First-principles data

According to r²SCAN, Ti-doped polar orthorhombic Hf0.5Zr0.5O2 (Pca2₁) with Ti on 12.5% of cation sites ((111) epitaxial film, 0% biaxial strain, alloy modeled by one Hf14Zr14Ti4O64 SQS, polarization reversal of 32 formula units along the lowest path found without constraints) (remark: not checked against measurements; may be too low) has a ferroelectric switching barrier of 24.7 meV per formula unit.
According to r2SCAN+rVV10, the etch reaction 1/2 Cu2O(s) + H(Me2amd)(g) → Cu(Me2amd)(g) + 0.5 H2O(g) (Me2amd = N,N'-dimethylacetamidinate) of crystalline Cu2O (Pn-3m) has an overall reaction energy per atom removed of 2.87 eV.
At the r2SCAN+rVV10 level, the ligand transfer F* + HBr → Br* + HF, which hands Br to a top Mg atom (originally bonded to 5 F) on MgF2(110) (in-plane supercell area: 1.58 nm2) (remark: the ligand ends on another atom) shows a change in zero-point energy from the separated reactants to the separated products of 0.05 eV.
According to transition-state theory with Eckart tunneling on PBE0-D3(BJ)//ωB97X-D3(BJ), the SiH2I + SiCl3I abstraction channel of the gas-phase SiH2I2 + SiCl3 reaction has a log10 of the bimolecular rate constant in cm³/(molecule·s) at 100 °C (high-pressure limit) of -14.3, a log10 of the bimolecular rate constant in cm³/(molecule·s) at 200 °C (high-pressure limit) of -14.3, a log10 of the bimolecular rate constant in cm³/(molecule·s) at 300 °C (high-pressure limit) of -14.3 and a log10 of the bimolecular rate constant in cm³/(molecule·s) at 400 °C (high-pressure limit) of -14.3.
At the r2SCAN+rVV10 level, the etch step (*O)2SiF2 + CF3(g) → (*O)SiF2• + *OCF3 (CF3• breaking the Si-O back bond, from the O side) on amorphous SiO2 with an areal fluorine density of 4.1 atoms/nm² (before its 1.61 Å bond breaks, one Si at the site has bonded neighbors F at 1.56, 1.58 Å and O at 1.60, 1.61 Å, simulation cell area 1.45 nm²) (remark: one patch of a glass that a learned potential made; one site of one small amorphous model; the surface is metastable, as it has a lower form; charges from the smooth valence density) shows a net Bader charge on the O atom involved in the reaction at the transition state of -1.48 e, a net Bader charge on the Si atom involved in the reaction at the transition state of 2.98 e and a net Bader charge on the C atom involved in the reaction at the transition state of 2.30 e.
At the HSE06-D3(BJ)//r2SCAN+rVV10 level, the reaction GeH4(g) → GeH3* + H* (dissociative adsorption) at two top atoms that face each other across a trough (bare Si and bare Si) on otherwise H-passivated Si(110) surface (1.25 nm² simulation cell) (remark: not checked against measurements) shows a ΔE_ads before reaction (negative if bound) of -0.25 eV and an energy of reaction, from isolated reactants to product of -2.65 eV.
According to RPBE//rev-vdW-DF2, the reaction Cu(hfac)(cod)* → Cu(CF3C(O)CC(CF3)O)(cod)* + H* on Al/Cu-terminated θ-CuAl2(101) (cod: 1,5-cyclooctadiene, hfac: hexafluoroacetylacetonate) (remark: this method puts whole depositions too far uphill) has a reaction energy for separately adsorbed reactants and products of 0.76 eV.
At the LAK on r2SCAN geometries level, an O atom (neighbours Zn at 2.02 Å (which has 3 O), In at 2.16 Å (5 O), In at 2.20 Å (6 O), In at 2.24 Å (6 O); 3.2 Å from the defect) at interstitial H (charge -1; as H on metal; nearest metals Zn at 1.6 Å, Zn at 1.7 Å, In at 2.9 Å, In at 3.3 Å and Zn at 3.6 Å) in amorphous In-Zn-O with In:Zn = 2:1 (remark: such values missed their lab check; a learned potential made the glass; usually not the lowest form at this charge; includes a lasting rearrangement of the glass) shows an electric quadrupole coupling constant C_Q of the O-17 nucleus of -1.81 MHz and an electric-field-gradient (EFG) asymmetry η of 0.70.
At the HSE06 at r2SCAN's lattice level, As on N's site next to F on N's site in wurtzite GaN (P63mc) (charge +2, Cs symmetry) shows a mean F–Ga distance over 3 neighbors of the defect F atom in a 72-site cell with one k-point of 2.190 Å.
According to TASK, Zr_Al near the a-ZrO2/a-Al2O3 interface (interface 1, depth 1.0 Å into a-Al2O3, 5 oxygen neighbors) (remark: one site in one model; shallow levels aren't counted) has a stable charge state at the a-ZrO2 VBM of 1 e and a stable charge q with the Fermi energy at the amorphous ZrO2 conduction-band edge of -1 e.
At the harmonic transition-state theory on rev-vdW-DF2 level, the reaction chd* → cyclo[CH2CHCHCHCHCH]* + H* on Mo(110) precovered with 10.7 F per nm² (1.12 nm² cell, chd: 1,3-cyclohexadiene) (remark: this method missed its lab check on clean surfaces' barriers; the layer has a lower arrangement that the search missed; the layer rearranges into a higher form than its reference, and a lower one may exist; any barrier to entering the layer is left out; may be too fast, as any rise to the separated fragments isn't counted) shows a log10(reaction probability per collision from the gas) at 300 °C, site blocking by the layer ignored of 0.0.
At the rev-vdW-DF2 level, the dissociation of adsorbed SiCl4 into adsorbed SiCl3 and Cl on the I-covered, Si-terminated Mo3Si(110) surface (5.9 I nm⁻²) (periodic surface cell of 1.35 square nanometres) (remark: the layer rearranges into a higher form than its reference, and a lower one may exist; DFT didn't follow the whole path) shows a r(Cl···Si) of the scissile bond in the transition structure of 2.19 Å, an imaginary frequency of the transition state (magnitude, rigid slab) of 99 1/cm, a q_ads(TS), net Bader charge of -0.50 e and a zero-point vibrational energy correction to the forward reaction barrier of -0.02 eV.
At the r2SCAN on PBEsol geometries level, randomly distributed Ni_Al substitutional defects in Al (No. 225) (12.0 defects per 100 lattice sites) shows an approximate relative contribution of aluminum to the PDOS at EF of 50 % and an approximate relative contribution of nickel to the PDOS at EF of 50 %.
According to r²SCAN, a nearest-neighbor C_{O}–H_{i} pair in hafnium zirconium oxide HfZrO4 (No. 7) (O position, neighbour shell 2 Hf + 1 Zr averaging 2.11 Å, spin moment 1 μB at q = 0, 0 μB at q = -1, metastable at q = -1) (remark: one charge is never the lowest (negative U)) has an offset ΔQ of the potential energy curve minima for charge states 0 and -1 of 2.61 amu^½ Å and a maximum ionic displacement between the 0 and -1 charge states of 0.37 Å.
At the LAK on r2SCAN geometries level, a metal with a share of the trapped electrons at an O vacancy holding one H (charge -1; with two electrons trapped on metals) in a-InGaZnO (In:Ga:Zn = 4:1:1) (remark: such values missed their lab check; a learned potential made the glass; most sites may ionize in a larger cell; some sites aren't minima in HSE06; some sites include a lasting rearrangement of the glass; most sites are probably less stable than at charge +1) shows a mean absolute ⁷¹Ga NQCC (C_Q) across 9 sites where that atom is Ga of 16.7 MHz, a minimum absolute ⁷¹Ga quadrupolar coupling constant C_Q among 9 sites where that atom is Ga of 9.7 MHz, a ⁷¹Ga nuclear quadrupole coupling constant C_Q (largest absolute value, 9 sites with Ga in that position) of 27.0 MHz and a 1σ variability of the ⁷¹Ga QCC magnitude (C_Q) among 9 Ga sites of 5.8 MHz.
According to transition-state theory on HSE06-D3(BJ)//r2SCAN+rVV10, the reaction O-SiH2(NEt2)* + H2O → O-SiH2(OH)* + HNEt2 (co-reactant's ligand exchange; following O-H* + SiH2(NEt2)2 → O-SiH2(NEt2)* + HNEt2; the grafted Si is bonded to one O of the surface) on hydroxylated α-Al2O3(0001), with 15.3 bridging OH per nm² (1.37 nm² cell) (remark: r2SCAN+rVV10 missed its lab check on barriers; a higher saddle may lie on the way) has a lg(r/s⁻¹) per vacant site for reaction from the gas phase at 100 °C and 1 Torr of -14.7, a lg(r/s⁻¹) per vacant site for reaction from the gas phase at 200 °C and 1 Torr of -11.2, a lg(r/s⁻¹) per vacant site for reaction from the gas phase at 300 °C and 1 Torr of -8.9, a lg(r/s⁻¹) per vacant site for reaction from the gas phase at 400 °C and 1 Torr of -7.2, a log10 of the rate constant (s⁻¹) for reaction from the adsorbed state at 100 °C of -12.3 and a log10 of the rate constant (s⁻¹) for reaction from the adsorbed state at 200 °C of -7.2.